Formula  Space group  Case  Theory  Remark  Defect formation energy [eV]
TlNaS₃  Cm  neutral V_Tl defect, 30-atom supercell, elemental reference states  HSE06 hybrid DFT  doubtful: it includes the strain energy of another functional's geometry  1.4
V₂TiZrSi₈  P1  neutral Vac_Si defect (next to 6 Si, 2 Ti, 2 V and 2 Zr), 36-atom supercell, elemental reference states  r2SCAN+rVV10  doubtful: it includes the strain energy of another functional's geometry  0.3
Pd₃Zr  I4/mmm  neutral Zr_Pd defect (site 2 of 2), Zr-rich environment, 32 atoms per supercell  MACE-MPA-0 (machine-learned potential)  -  -0.2
Ga₃Ta₂Hf₃  P3̄1m  neutral V_Hf defect, 48-atom supercell, elemental reference states  r2SCAN+SOC  doubtful: it includes the strain energy of another functional's geometry  4.4
ZrPbSc₂O₆  Pmn2₁  neutral V_Pb defect, 40-atom supercell, elemental reference states  r2SCAN meta-GGA  -  3.4
SnCdSe₂  P1̄  neutral Cd_Sn defect (site 2 of 2), 24-atom supercell, elemental reference states  SCAN  doubtful: it includes the strain energy of another functional's geometry  -0.4
In2AlP3  C222  neutral Al interstitial, 24-atom cell, from the pure elements  r2SCAN meta-GGA  -  4.1
MgScAu2  P63/mmc  neutral Mg vacancy, 32-atom cell, from the pure elements  PET-OMAD-S (machine-learned potential)  -  1.8
Pd₆YCa  P6̄m2  neutral Ca_Pd defect (site 2 of 2), 24-atom supercell, elemental reference states  DFT (PBEsol)  -  -0.2
Mg₂Sr₅Ba₅  C2/m  neutral V_Sr defect (12-fold site), 36-atom supercell, elemental reference states  r2SCAN+D3(BJ)  -  1.1
Al₉Cu₂Pt₄  P3m1  neutral V_Al defect (site 8 of 9), 45-atom supercell, elemental reference states  DFT (PBEsol)  -  2.0
SnCuTi₂  P4/mmm  neutral Sn_Ti defect, 32-atom supercell, elemental reference states  r2SCAN+SOC  -  1.0